* U-Rh-Cd compound U2RhCd8 [#123]: HISS density of states within about 0.4 eV of the Fermi level 0.434 states/eV per atom
* copper manganese oxide CuMnO2 [#2], -2% axial strain in the [100] direction: vdW-DF2 mean electron effective mass 1.16 m_e
* indium titanium nitride In2TiN3 [#65]: PBEsol density of states within about 0.4 eV of the Fermi level 0.357 states/eV per atom
* zirconium iridium germanide Zr4Ir7Ge6 [#229]: PET-OMat-S (machine-learned potential) longitudinal speed of sound in a polycrystal 4.990 km/s, transverse speed of sound in a polycrystal 2.700 km/s, elastic Debye temperature 352.9 K
* Mn-Fe-Co-Pd compound MnFe4Co2Pd [#131]: HSE06 net magnetic moment 2.66 μB/atom
* titanium vanadium oxide TiVO4 [#109]: PBEsol net magnetic moment 0.17 μB/atom
* Ag2S2SnTe [#44]: MGGAC (remark: doubtful) hole mass (harmonic mean over directions) 0.378 m_e
* TiCr2TaC2 [P63/mmc]: HSE06 (remark: doubtful: the cells may be in different spin or electronic states, so their differences needn't come from the stated change) formation energy 0.05 eV/atom
* Cu3AsS4 [P-43m]: LDA (remark: doubtful: it includes the strain energy of another functional's geometry) formation energy -0.31 eV/atom; vs lab value: Cu3AsS4 (phase not stated): formation enthalpy -172.2 kJ/mol (298 K, EMF)
* Ti-Ru compound Ti3Ru [#225]: r2SCAN density 6.443 g/cm³, mean distance to the nearest neighbour 2.736 Å, lattice constant a 6.318 Å, shortest distance from Ru to another atom 2.736 Å
* Ag2CdGeSeTe3 [#8]: HISS theoretical band gap 0.93 eV
* U-Co-In compound UCo4In [#216]: LDA formation energy -0.12 eV/atom
* ZnAl2O4 spinel [Fd-3m], +3.6% biaxial strain in the (111) plane, other dimensions held: HSE06 mean distance to the nearest neighbour 1.956 Å, shortest distance from Al to its first shell of neighbours 1.947 Å, longest distance from Al to its first shell of neighbours 1.969 Å
* Nb-Ag compound Nb3Ag [#223]: PBEsol (remark: without LO-TO splitting) highest zone-center phonon frequency 211 cm-1
* Sc-Rh-Co-Hg compound Sc4RhCo2Hg [#166]: HSE12 theoretical band gap 0.00 eV
* CdZnPbSe4 [I-4]: PET-OMat-S (machine-learned potential) formation energy -0.40 eV/atom